## diamond cubic Si (space group Fd-3m), Au on Si's site next to interstitial Si, net spin 1 μB at charge 0 and 0 μB at charge -1, in a metastable form at charge -1
DD-r2SCAN results
remark: it has rearranged away from the named sites; one charge is never the lowest (negative U); such values missed their lab check
PL band width W(0 K) for electron capture by the 0 state: 0.04 eV
spectral width of the emission at T = 0 K (h⁺ capture, initial q = -1): 0.04 eV

## beta-Si<sub>3</sub>N<sub>4</sub>, Ge<sub>Si</sub>-Ge<sub>Si</sub> complex, spin magnetic moments of 1 and 0 μB in charge states -1 and -2, respectively, metastable in charge state -1
DFT (r2SCAN) results
remark: it has rearranged away from the named sites; one charge is never the lowest (negative U); such values missed their lab check
PL band width W(0 K) for electron capture by the -1 state: 0.57 eV
spectral width of the emission at T = 0 K (h⁺ capture, initial q = -2): 0.47 eV